Computed values

NiIrFeV [Pmmm], +1% (001) biaxial strain
functional: HLE17
remark: doubtful
net spin moment: 0.32 Bohr magnetons per atom

Mo2VReS8 [Imm2]
functional: rev-vdW-DF2
ΔHf: -0.99 eV/atom

AlMn4Hf3 [R-3m]
functional: PET-OMat-S (machine-learned potential)
single-crystal elastic constant C44: 70.29 GPa
Hill-averaged Poisson ratio: 0.292
longitudinal wave speed cL in a polycrystal: 4.654 km s⁻¹
vt (polycrystal): 2.522 km s⁻¹
θD from elastic constants: 339.0 K

Hf5Pb [Cmmm]
functional: rev-vdW-DF2
calculated band gap: 0.00 eV

Ti3TaC3 [Cmcm], -1.6% biaxial strain in the (010) plane
functional: GGA-PBEsol
mean atomic volume: 11.1 A^3/atom

Al4Ag2PtRu [P4mm]
functional: GGA-PBEsol
ΔHf: -0.48 eV/atom

In2AlBN4 [Amm2]
functional: PET-MAD-S 1.6 (machine-learned potential)
ΔHf: -0.41 eV/atom

HfBaS4 [C2/c]
functional: r²SCAN
calculated band gap: 2.07 eV